formula  symmetry  system  theory  remark  result
monoclinic La<sub>3</sub>GeSe<sub>2</sub>  C2/m  -  HSE06  -  density of states N(E) averaged over approximately E<sub>F</sub> ± 0.4 eV 0.287 states/eV per atom
1T-TiSe<sub>2</sub>  -  -  rVV10  -  density of states N(E) averaged over approximately E<sub>F</sub> ± 0.4 eV 0.388 states/eV per atom
WFeIr6  P4/mmm  neutral Ir-on-Fe antisite, 32-atom cell  HSE06  -  density of states N(E) averaged over approximately E<sub>F</sub> ± 0.4 eV 0.401 states/eV per atom; DOS spin polarization near E<sub>F</sub> -0.11 %; net spin magnetic moment per cell 2.987 μ_B; maximum atom-resolved spin moment 3.759 μ_B
tetragonal Y<sub>2</sub>Mn<sub>3</sub>FeSi<sub>4</sub>  P-4m2  -  PBEsol  -  density of states N(E) averaged over approximately E<sub>F</sub> ± 0.4 eV 0.625 states/eV per atom; DOS spin polarization near E<sub>F</sub> -17.87 %; maximum atom-resolved spin moment 1.944 μ_B
trigonal Hf<sub>6</sub>PtGe<sub>2</sub>  P31m  -  r2SCAN+SOC  -  density of states N(E) averaged over approximately E<sub>F</sub> ± 0.4 eV 0.787 states/eV per atom
cubic CrIr<sub>3</sub>  Pm-3m  chromium-site indium, 1 in 8  vdW-DF-cx  -  density of states N(E) averaged over approximately E<sub>F</sub> ± 0.4 eV 0.804 states/eV per atom; DOS spin polarization near E<sub>F</sub> 28.38 %; net spin magnetic moment per cell 6.987 μ_B; maximum atom-resolved spin moment 1.754 μ_B
cubic NiZnAs  F-43m  -  r2SCAN  -  density of states N(E) averaged over approximately E<sub>F</sub> ± 0.4 eV 0.424 states/eV per atom
hexagonal Ca<sub>5</sub>Sb<sub>3</sub>  P6<sub>3</sub>/mcm  -  r2SCAN  -  density of states N(E) averaged over approximately E<sub>F</sub> ± 0.4 eV 0.262 states/eV per atom
monoclinic Pd<sub>3</sub>PtTe<sub>6</sub>  Cm  -  PBEsol  -  density of states N(E) averaged over approximately E<sub>F</sub> ± 0.4 eV 0.423 states/eV per atom; mixing enthalpy with respect to R-3m Pt<sub>2</sub>Te<sub>3</sub> and R-3m Pd<sub>2</sub>Te<sub>3</sub> 11.49 meV/atom
trigonal Si<sub>5</sub>C<sub>3</sub>  P3m1  neutral vacancy on the silicon sublattice (site 3 of 5), 32-atom cell  GFN1-xTB (tight binding)  -  density of states N(E) averaged over approximately E<sub>F</sub> ± 0.4 eV 0.146 states/eV per atom
tetragonal V<sub>2</sub>CoRu  P4/mmm  -  HSEsol  -  density of states N(E) averaged over approximately E<sub>F</sub> ± 0.4 eV 0.471 states/eV per atom; DOS spin polarization near E<sub>F</sub> 66.88 %; maximum atom-resolved spin moment 1.771 μ_B
Ga6N5As  Cm  neutral Ga vacancy (site 2 of 6), 24-atom cell  PBEsol  doubtful: a label or description may not fit the structure that was computed  density of states N(E) averaged over approximately E<sub>F</sub> ± 0.4 eV 0.195 states/eV per atom